Calculated properties

* fluorine-terminated germanium (110) with one Ge-F bond per top-layer atom, etch step (*Ge)(*GeF)GeF2 + H2O(g) → (*Ge)GeF2(OH) + *GeHF (H2O breaking the Ge-Ge chain bond; once the site has reacted with 1 F2), supercell cross-section 1.36 nm²: RPBE//r2SCAN+rVV10 (remark: not checked against measurements) adsorption energy before reaction (negative if bound) -0.22 eV, reaction energy (from the separated reactants to the product) 0.54 eV